[HSE] GaN (gallium mononitride), silicon substituting for gallium adjacent to iron substituting for gallium (Si_Ga–Fe_Ga), charge +1, spin 5/2, about C1 symmetry, nucleus: Ga with 4 N at 1.94 to 1.96 Å, 3.18 Å from the atom with the most spin: ⁶⁹Ga quadrupole coupling constant = 5.46 MHz, electric field gradient asymmetry parameter = 0.57, spin density integrated over the atom's Voronoi cell = 0.009 electrons, s-projected spin magnetization within the atom's PAW sphere = 0.002 electrons, PAW-sphere p spin population of the atom = 0.005 electrons, d-orbital spin population in the atom's PAW sphere = 0.004 electrons
[r2SCAN on HSE06 geometries] β-Ga2O3 (C2/m), Ca on Ga's site next to Cl on O's site, charge +1, spin 1/2, on the O site with 3 Ga at a mean 1.91 Å and the Ga site with 6 O at a mean 2.00 Å, about C1 symmetry, nucleus: Ga with 4 O at 1.83 to 1.87 Å, 4.32 Å from the atom with the most spin: ⁶⁹Ga quadrupole coupling constant = 15.3 MHz, spin density integrated over the atom's Voronoi cell = 0.001 electrons